At the HISS level, the H_i-N_O associate in low quartz (SiO2) (total magnetization (μB): 1 for q = +1, 0 for q = 0) (remark: this method missed its lab check) shows a trap level Et − Ev (0/+1) of 1.87 eV and a donor ionization energy (0/+1) of 7.11 eV.
According to rev-vdW-DF2, atomic titanium adsorbed on suspended monolayer 2H-MoS2 subjected to 2% equibiaxial tension (remark: such values missed their lab check) has a trap level Et − Ev (+1/+2) of -0.14 eV, a trap depth Ec − Et (+1/+2) of 1.45 eV, an ε(+2/+1) − E_vac of -6.20 eV, a trap level Et − Ev (0/+1) of -0.06 eV, a donor ionization energy (0/+1) of 1.37 eV and an ε(+1/0) − E_vac of -6.12 eV.